DFT results

Compound & Space group & Case & Theory & Remark & Result \\
\hline
Ti4CrGa3 & I4/mmm & V substituting for Ti, 1 in 16 & WC & doubtful: it includes the strain energy of another functional's geometry & ΔE_sub 0.7 eV \\
Ba2CdPoO6 & Fm-3m & P substituting for Po, 1 in 4 & AM05 & doubtful: it includes the strain energy of another functional's geometry & ΔE_sub -2.8 eV \\
Hf2Ta3Mo3C8 (hafnium tantalum molybdenum carbide) & P1 & neutral vacant Mo site (Va_Mo) (site 2 of 3), 32-atom cell & hybrid DFT (HSE06) & - & D(E) averaged from about 0.4 eV below to about 0.4 eV above EF 0.222 states/eV per atom \\
Ga2Sn2Bi & P4/mbm & (100) surface, 4.3 Å film & DFT (r2SCAN) & - & E_surf 0.4 J/m^2 \\
Ru2Al3 & I4/mmm & Ga substituting for Ru, 1 in 18 & r2SCAN+SOC & - & D(E) averaged from about 0.4 eV below to about 0.4 eV above EF 0.237 states/eV per atom \\
Ni6GeTe2 & I4mm & (100) surface, 5.5 Å film & optPBE-vdW & - & D(E) averaged from about 0.2 eV below to about 0.2 eV above EF 0.996 states/eV per atom \\
YSc2S3 & P-3m1 & neutral H interstitial, 24-atom cell, from the pure elements & PET-OMat-S (machine-learned potential) & - & E_f 0.3 eV \\
Sc-Ru-Ga compound Sc4Ru3Ga & R-3m & neutral vacant Ru site (Va_Ru) (8-fold site), 32-atom cell & r2SCAN-L & - & D(E) averaged from about 0.4 eV below to about 0.4 eV above EF 0.534 states/eV per atom \\
BeZnSe2 (beryllium zinc selenide) & Cm & neutral Cu interstitial (Cu_i), 32-atom cell & DFT (PBEsol) & doubtful: the moment doesn't fit the electron count, so bands are partly filled on this k-mesh & total spin moment per cell 0.780 μB; maximum local spin moment 0.109 μB \\
Pb2Sn4Se5Te & P3m1 & - & DFT (r2SCAN) & - & lattice constant a 4.324 Å; lattice constant c 21.67 Å \\
ZrTiPt2Si2 (zirconium titanium platinum silicide) & Pmc2_1 & - & HISS & doubtful: the average over energy may be far from the value at the Fermi level itself, and can even change the other way & D(E) averaged from about 0.4 eV below to about 0.4 eV above EF 0.150 states/eV per atom \\
SiO2 & C2/c & Cu-for-Si substitution (Cu_Si) (site 1 of 2), 1 in 12 & TASK & - & total spin moment per cell 2.978 μB; maximum local spin moment 1.121 μB \\